Calculated properties

With transition-state theory on r2SCAN+rVV10, we obtain for one CH4 molecule in silicon oxycarbide (amorphous, 9 at% C, 0 at% H, model formula Si42C10O64) (at the bottleneck of one simulation cell, within a ring of 8 Si, 2 C and 6 O, centered 1.42 Å from the nearest atom of the unperturbed glass, shortest contact H···O 2.03 Å) (remark: not checked against measurements; the glass is a bond-switching model; uncertain by an order of magnitude or more; a real film may be far more permeable) a log10 of the permeability in mol/(m s Pa) (that cell's, dilute gas, 200 °C) of -65.2, a log10 of the permeability in mol/(m s Pa) (that cell's, dilute gas, 400 °C) of -50.5 and a log10 of the permeability in mol/(m s Pa) (that cell's, dilute gas, 900 °C) of -35.6. With transition-state theory on r2SCAN on r2SCAN+rVV10 geometries, we obtain for one NH3 molecule in Si36O75H6 model of amorphous SiO2 with a 1:6 OH-to-Si ratio (remark: not checked against measurements; the glass is a bond-switching model; may hold only below about 10^-1 Pa; uncertain by an order of magnitude or more; a real film may be far more permeable; in some cells what the saddle joins is unconfirmed, or the barrier is only a lower bound for its path, or a lower path may be missing, or one of the path's saddles is unconfirmed, so the barrier may be too low) a log10 of the permeability in mol/(m s Pa) (dilute gas, 25 °C, median over 5 cells) of -26.4. Calculations on one Kr atom in amorphous SiO2 with transition-state theory on r2SCAN+rVV10 (remark: not checked against measurements; a learned potential made the glass; uncertain by an order of magnitude or more) yield a log10 of the permeability in mol/(m s Pa) (dilute gas, 200 °C, median over 5 cells) of -31.9, a log10 of the permeability in mol/(m s Pa) (dilute gas, 400 °C, median over 5 cells) of -26.6 and a log10 of the permeability in mol/(m s Pa) (dilute gas, 900 °C, median over 5 cells) of -21.3. With transition-state theory on rev-vdW-DF2 on r2SCAN+rVV10 geometries, we obtain for one CH4 molecule in hydrogenated amorphous silicon carbonitride (SiCN:H) with 39% H (modelled as Si36N22C28H54) (remark: not checked against measurements; the glass is a bond-switching model; uncertain by an order of magnitude or more; a real film may be far more permeable; in some cells one of the path's saddles is unconfirmed, so the barrier may be too low) a log10 of the permeability in mol/(m s Pa) (dilute gas, 25 °C, median over 5 cells) of -30.8, a log10 of the permeability in mol/(m s Pa) (dilute gas, 200 °C, median over 5 cells) of -25.1 and a log10 of the permeability in mol/(m s Pa) (dilute gas, 400 °C, median over 5 cells) of -22.1. Calculations on one H2O molecule in hydrogenated amorphous carbon (a-C:H) with 36% H (modelled as C96H54) (at one cell's bottleneck, in a ring of 21 C atoms, centred 1.31 Å from the nearest atom of the undisturbed glass, closest contact H to C 1.73 Å) with transition-state theory on r2SCAN+rVV10 (remark: not checked against measurements; the glass is a bond-switching model; for the intact gas, which may also react with the glass; uncertain by an order of magnitude or more; a real film may be far more permeable) yield a log10 of the permeability in mol/(m s Pa) (that cell's, dilute gas, 200 °C) of -24.9 and a log10 of the permeability in mol/(m s Pa) (that cell's, dilute gas, 400 °C) of -22.0. With transition-state theory on r2SCAN+rVV10, we obtain for one Xe atom in P2O5-SiO2 glass with an atomic ratio Si:P of 8:1 (model composition Si32P4O74) (at the bottleneck of one simulation cell, within a ring of 9 Si, 1 P and 10 O, centered 2.21 Å from the nearest atom of the unperturbed glass, shortest contact Xe···O 2.89 Å) (remark: not checked against measurements; the glass is a bond-switching model; uncertain by an order of magnitude or more; a real film may be far more permeable) a log10 of the permeability in mol/(m s Pa) (that cell's, dilute gas, 25 °C) of -53.9, a log10 of the permeability in mol/(m s Pa) (that cell's, dilute gas, 200 °C) of -39.4, a log10 of the permeability in mol/(m s Pa) (that cell's, dilute gas, 400 °C) of -32.0 and a log10 of the permeability in mol/(m s Pa) (that cell's, dilute gas, 900 °C) of -24.5. Calculations on one triplet O2 molecule in organosilicate glass (SiCOH) with two methyl groups to three Si (modelled as Si27C18O45H54) (at one cell's bottleneck, centred 1.75 Å from the nearest atom of the undisturbed glass, closest contact O to H 2.57 Å) with transition-state theory on r2SCAN+rVV10 (remark: not checked against measurements; the glass is a bond-switching model; the search can miss sites where the gas takes an electron or reacts; what the saddle joins is unconfirmed; the top is approximate, as no saddle converged; uncertain by an order of magnitude or more; a real film may be far more permeable) yield a log10 of the permeability in mol/(m s Pa) (that cell's, dilute gas, 25 °C) of -13.1, a log10 of the permeability in mol/(m s Pa) (that cell's, dilute gas, 200 °C) of -13.2 and a log10 of the permeability in mol/(m s Pa) (that cell's, dilute gas, 400 °C) of -13.1. Calculations on one HF molecule in Si36F8O68 model of FSG (SiOF) containing 7 atom % F (at the bottleneck of one simulation cell, within a ring of 13 Si and 13 O, centered 2.34 Å from the nearest atom of the unperturbed glass, shortest contact H···O 1.80 Å) with transition-state theory on r2SCAN+rVV10 (remark: not checked against measurements; the glass is a bond-switching model; may hold only below about 10^4 Pa; uncertain by an order of magnitude or more; a real film may be far more permeable) yield a log10 of the permeability in mol/(m s Pa) (that cell's, dilute gas, 25 °C) of -11.5. Calculations on one NH3 molecule in amorphous SiBCN with 8 at.% H (Si28B24N54C8H10 model) with transition-state theory on PBE0-D3(BJ) on r2SCAN+rVV10 geometries (remark: not checked against measurements; the glass is a bond-switching model; for the intact gas, which may also react with the glass; uncertain by an order of magnitude or more; a real film may be far more permeable; in some cells the gas only turns or shifts at the saddle, or the barrier is only a lower bound for its path, or a lower path may be missing, or counted from a lower form of the glass) yield a log10 of the permeability in mol/(m s Pa) (dilute gas, 200 °C, median over 5 cells) of -22.0 and a log10 of the permeability in mol/(m s Pa) (dilute gas, 400 °C, median over 5 cells) of -20.1. With transition-state theory on r2SCAN+rVV10, we obtain for one triplet O2 molecule in amorphous SiOCN with 11% H (modelled as Si40O40N18C10H14) (at one cell's bottleneck, in a ring of 9 Si, 2 C, 4 N and 3 O atoms, centred 1.97 Å from the nearest atom of the undisturbed glass, closest contact O to H 2.37 Å) (remark: not checked against measurements; the glass is a bond-switching model; the search can miss sites where the gas takes an electron or reacts; uncertain by an order of magnitude or more; a real film may be far more permeable) a log10 of the permeability in mol/(m s Pa) (that cell's, dilute gas, 25 °C) of -28.2, a log10 of the permeability in mol/(m s Pa) (that cell's, dilute gas, 200 °C) of -23.3 and a log10 of the permeability in mol/(m s Pa) (that cell's, dilute gas, 400 °C) of -20.8. With transition-state theory on PBE0-D3(BJ) on r2SCAN+rVV10 geometries, we obtain for one Xe atom in hydrogenated amorphous silicon carbide (SiC:H) with 42% H (modelled as Si40C44H60) (remark: not checked against measurements; the glass is a bond-switching model; uncertain by an order of magnitude or more; a real film may be far more permeable; in some cells the top is approximate, as no saddle converged) a log10 of the permeability in mol/(m s Pa) (dilute gas, 25 °C, median over 5 cells) of -71.2, a log10 of the permeability in mol/(m s Pa) (dilute gas, 200 °C, median over 5 cells) of -50.2 and a log10 of the permeability in mol/(m s Pa) (dilute gas, 400 °C, median over 5 cells) of -39.6. With transition-state theory on PBE0-D3(BJ) on r2SCAN+rVV10 geometries, we obtain for one CO2 molecule in amorphous organosilicate dielectric (SiCOH) with a CH2 bridge fraction of 0.25 (model composition Si32C16O48H32) (remark: not checked against measurements; the glass is a bond-switching model; uncertain by an order of magnitude or more; a real film may be far more permeable; in some cells a lower path may be missing) a log10 of the permeability in mol/(m s Pa) (dilute gas, 200 °C, median over 5 cells) of -20.6 and a log10 of the permeability in mol/(m s Pa) (dilute gas, 400 °C, median over 5 cells) of -18.9. Calculations on one Cl2 molecule in Si30C10O55H30 model of organosilicate glass (SiCOH) with a methyl-to-silicon ratio of 1:3 with transition-state theory on r2SCAN+rVV10 (remark: not checked against measurements; the glass is a bond-switching model; may hold only below about 10^4 Pa; uncertain by an order of magnitude or more; a real film may be far more permeable; in some cells a lower path may be missing, or the top is approximate, as no saddle converged) yield a log10 of the permeability in mol/(m s Pa) (dilute gas, 25 °C, median over 5 cells) of -24.0.